{"formula": "AlNbO4", "sg": "P2/c, monoclinic", "xc": "evGW0@r2SCAN", "theoretical direct band gap [eV]": 5.397}
{"formula": "Rb2NaRhH6", "sg": "P-3m1", "xc": "BLYP", "polycrystalline shear modulus in the Voigt-Reuss-Hill approximation [GPa]": 7.32, "VRH Young's modulus [GPa]": 18.11, "single-crystal elastic constant C11 [GPa]": 24.94, "single-crystal elastic constant C12 [GPa]": 7.17, "single-crystal elastic constant C13 [GPa]": -0.59, "single-crystal elastic constant C33 [GPa]": 42.12}